Simulation summary

Formula & Space group & System & Method & Remark & Result \\
\hline
conversion of H$_2$O* + O* into 2 OH* on the Rh(111) slab & - & - & optB88-vdW//rev-vdW-DF2 & the same calculation in rev-vdW-DF2 missed its lab check; a lower minimum lies just before the saddle & barrier height from the separately adsorbed reactants 0.38 eV \\
a 3-atom Mn cluster on W(110) & - & lowest form found, unreacted with the surface & RPBE & the same calculation in r2SCAN+rVV10 missed its lab check; its magnetic state differs between methods & energy per atom to break the cluster up completely into isolated adatoms on the surface 0.15 eV; energy to remove one atom from the cluster as an isolated adatom 0.27 eV; energy released per atom on forming the adsorbed cluster from free gas-phase atoms (positive if exothermic) 3.20 eV \\
reaction AlCpCl* → AlCl* + (Cp)* on Al/Ni-terminated NiAl(110) & - & - & harmonic transition-state theory on RPBE//rev-vdW-DF2 & - & log10 of the forward rate constant in s⁻¹ at 200 °C 4.5; log10 of the forward rate constant in s⁻¹ at 300 °C 5.8; log10 of the forward rate constant in s⁻¹ at 400 °C 6.8; base-10 logarithm of the per-site reverse rate constant in s⁻¹ at 300 °C and unit coverages 10.5 \\
β-Si3N4 & P63/m & Mg on Si's site next to a vacancy of N, charge +1, Cs symmetry, local vibrational mode: the highest of 2, mostly of atoms other than the defect's Mg & PBEsol at r²SCAN's lattice & - & harmonic frequency ω 1181 cm^-1 \\
the gas-phase dissociative electron attachment e⁻ + LuOF → LuF + O⁻ & - & - & ωB97M-V//ωB97X-D3(BJ) & not checked against measurements & 0 K thermochemical limit for the reaction 3.49 eV \\
electron-induced dipolar dissociation of gaseous SbH$_2$(SiH$_3$) into H⁻ and rearranged SbH(SiH$_3$)⁺ & - & - & CCSD(T)//ωB97X-D3(BJ) & not checked against measurements & 0 K thermochemical limit for the reaction 10.17 eV \\
Li + Cs system (two neutral atoms in free space) & - & CM-frame energies, classical scattering off the repulsive wall of the lowest electronic state found & scalar-relativistic Hartree-Fock & not checked against measurements & momentum-transfer cross section at 100 eV 2.63 Å²; momentum-transfer cross section at 300 eV 1.30 Å²; momentum-transfer cross section at 1000 eV 0.532 Å²; momentum-transfer cross section at 3000 eV 0.209 Å² \\
gas-phase dissociative electron attachment e⁻ + Nb(NtBu)H → Nb(NtBu)⁻ + H & - & - & PBE0-D3(BJ)//ωB97X-D3(BJ) & not checked against measurements & 0 K thermochemical limit for the reaction 1.98 eV \\
atomic Cl adsorbed on hydroxylated hexagonal La2O3(0001), with 10.0 OH per nm² & - & areal density of adsorbates: 0.83 nm⁻² & ωB97M-V//r²SCAN+rVV10 & not checked against measurements; one of several forms of this termination; the surface is metastable, as it has a lower form & adsorption energy E$_{ads}$ (negative = exothermic) -2.12 eV; binding energy relative to ½ Cl$_2$ (negative = more stable than ½ Cl$_2$) -0.87 eV \\
gaseous NiHF & - & name: fluorohydridonickel & binary-encounter-Bethe (BEB) theory on Hartree-Fock orbitals with an ωB97M-V threshold & not checked against measurements; its ionization threshold is unsure; Hartree-Fock's electronic state may differ from DFT's & k$_{ion}$ (Maxwellian electrons, k$_{BT}$ = 2 eV) 4.2e-17 m³/s; k$_{ion}$ (Maxwellian electrons, k$_{BT}$ = 3 eV) 4.6e-16 m³/s; k$_{ion}$ (Maxwellian electrons, k$_{BT}$ = 5 eV) 3.8e-15 m³/s; k$_{ion}$ (Maxwellian electrons, k$_{BT}$ = 10 eV) 2.3e-14 m³/s \\
HfO2 on Si(001) & - & O atom (bonded to 2 Hf at 1.92 to 1.97 Å with an angle of 154°; 5.1 Å into the amorphous HfO2 from the interface) in a stack & HSE06 & one small model of the interface & IAO partial charge on O in the ground state -0.71 e \\
alpha-quartz SiO2 & P3221 & Fe on Si's site, charge +1, spin 3/2, about C2 symmetry, nucleus: Si with 4 O at 1.59 to 1.66 Å, 3.21 Å from the atom with the most spin, mean of 2 alike & HSE06 & the isotropic part lacks core polarization & ²⁹Si isotropic hf coupling (A$_{xx}$ + A$_{yy}$ + A$_{zz}$)/3 -9.78 MHz; A$_{dip}$(²⁹Si) (A∥ = A$_{iso}$ + 2A_dip) -1.32 MHz \\